DFT results

α-Al2O3 (R-3c), C on Al's site next to C on O's site, charge 0, spin 1/2, about C1 symmetry, nucleus: O with 1 C at 1.37 Å and 3 Al at 2.00 to 2.16 Å, 2.36 Å from the atom with the most spin
functional: PBEsol on HSE06 geometries
¹⁷O Fermi contact term: -12.8 MHz
¹⁷O anisotropic HFCC A_aniso (A∥ = A_iso + 2A_aniso): -6.11 MHz
nuclear quadrupole coupling constant of ¹⁷O: -8.13 MHz
net unpaired spin inside the atomic Voronoi polyhedron: 0.029 electrons

HfZrO₄ (#7), yttrium substitutional on zirconium (Y(Zr)), polar orthorhombic phase, Hf and Zr in alternate (001) planes, charge +1, spin 1, about C1 symmetry, nucleus: O with 1 Zr at 2.13 Å, 1 Hf at 2.19 Å and 1 Y at 2.38 Å, with the most spin
functional: PBEsol on HSE06 geometries
remark: a lower, rearranged state exists
¹⁷O Fermi contact term: -9.91 MHz
¹⁷O anisotropic HFCC A_aniso (A∥ = A_iso + 2A_aniso): -36.9 MHz
nuclear quadrupole coupling constant of ¹⁷O: -7.49 MHz
net unpaired spin inside the atomic Voronoi polyhedron: 0.512 electrons

m-HfO₂, titanium–tin complex (Ti(Hf)–Sn(Hf)), charge +1, spin 1/2, about C1 symmetry, nucleus: O with 1 Ti at 1.89 Å and 2 Hf at 2.16 to 2.21 Å, 2.58 Å from the atom with the most spin
functional: r2SCAN on HSE06 geometries
remark: in a test radical the isotropic part was over 25% off the all-electron value
¹⁷O Fermi contact term: -21.1 MHz
¹⁷O anisotropic HFCC A_aniso (A∥ = A_iso + 2A_aniso): -18.5 MHz

baddeleyite (ZrO₂), fluorine–nitrogen complex (Fᵢ–N(O)), charge -1, spin 1/2, on the O site with 3 Zr at a mean 2.09 Å, about C1 symmetry, nucleus: O with 4 Zr at 2.13 to 2.33 Å, 2.67 Å from the atom with the most spin
functional: HSE06
remark: this charge is never the stable one
¹⁷O Fermi contact term: -13.2 MHz
¹⁷O anisotropic HFCC A_aniso (A∥ = A_iso + 2A_aniso): -3.84 MHz
nuclear quadrupole coupling constant of ¹⁷O: -0.90 MHz
EFG asymmetry (V_xx − V_yy)/V_zz: 0.33
net unpaired spin inside the atomic Voronoi polyhedron: 0.022 electrons
s-orbital spin population in the atom's PAW sphere: 0.002 electrons